Simulation summary

Ba3CaW2O6F8 in P1 by PBEsol (remark: doubtful) → directionally averaged hole effective mass (harmonic mean) 4.609 m0